With DFT-r2SCAN, we obtain for a Ga atom (with a share of the trapped electrons; neighbours O at 1.86 and 1.94 Å; H at 2.15 Å; nearest metal Zn at 2.40 Å; 2.15 Å from the defect) at an O vacancy holding one H (charge -1; as H on metal; the missing O was bonded to 3 Ga; nearest metals Ga at 1.8 Å, Ga at 2.2 Å, Ga at 2.4 Å, Ga at 2.8 Å and Zn at 3.2 Å) in amorphous In-Ga-Zn oxide (In:Ga:Zn = 1:4:1) (remark: such values missed their lab check; a learned potential made the glass; it may ionize in a larger cell; metals trap two of the electrons, and in HSE06 such forms are almost never as stable as charge +1; the sign means little, as η is near 1) a C_Q (e²qQ/h) of ⁷¹Ga of 43.6 MHz and a quadrupole asymmetry parameter η of 0.92.
With DFT-PBEsol, we obtain for Cr-substituted polar orthorhombic HfO2 with Cr on 6.25% of cation sites and 1.56% of the O sites vacant to compensate it (fully relaxed, one Hf30Cr2O63 special quasirandom structure (SQS), single-domain, x_1 along the long axis and x_3 along P, with P referenced to fluorite) (remark: not checked against measurements) an elastic stiffness constant C44 of 86 GPa, an elastic stiffness constant C55 of 78 GPa and an elastic stiffness constant C66 of 123 GPa.
With TASK, we obtain for O vacancy with added S near the amorphous SiO2/amorphous InGaZnO4 interface (model 2) (within non-crystalline SiO2, 0.4 Å from interface no. 1) (remark: one site in one model; one charge is only metastable; includes a wider rearrangement of the stack; the same calculation in HSE06 missed its lab check) a thermodynamic transition level ε(+1/0) relative to the valence band maximum of amorphous InGaZnO4 of -0.16 eV.
Calculations on the reaction cyclo[CH(SiH2)CHCHCHCH]* → (Cp)* + SiH2* on Si-terminated MnP-type RhSi(011) (axes b < a < c) with RPBE//rev-vdW-DF2 (remark: not checked against measurements) yield a ΔrE for separately adsorbed species of 0.37 eV.